| Compound | Space group | Case | Method | Result |
|---|---|---|---|---|
| Sc8AsPBi6 | Immm | -1% biaxial strain in the (100) plane | SevenNet-l3i5 (machine-learned potential) | elastic strain energy 1.459 meV atom⁻¹; average of the two in-plane principal stresses (tension taken as positive) -0.921 GPa |
| CuC2N3 | Cmcm | -2% uniaxial strain along [001] | r2SCAN+D3(BJ) | elastic strain energy 1.145 meV atom⁻¹; uniaxial stress σ (positive in tension) -1.240 GPa |